DFT results

Q: What does DFT (PBEsol) give for Cu substituting for Si (site 5 of 5) in SiC (P3m1) (1 in 35)?
A: The net spin magnetisation per cell is 3 μ_B and the largest local magnetic moment (spin contribution) is 0.547 μ_B.

Task: estimate the HISS result for the V(O)^{0} defect (next to 1 Cr, 1 Mn and 1 Te) in MnCr2TeO8 (#65) (24-atom cell) (remark: not the ground state).
Answer: net spin magnetisation per cell 18 μ_B and largest local magnetic moment (spin contribution) 3.374 μ_B

Q: What does DFT (PBEsol) give for the Ir(V) defect in scheelite-type YVO4 (#88) (25% Ir)?
A: The net spin magnetisation per cell is 2 μ_B and the largest local magnetic moment (spin contribution) is 0.823 μ_B.

Task: estimate the SCAN0 result for the Mn(W) defect in tungstenite (WS2) (#194) (1 in 8).
Answer: net spin magnetisation per cell 1 μ_B and largest local magnetic moment (spin contribution) 3.098 μ_B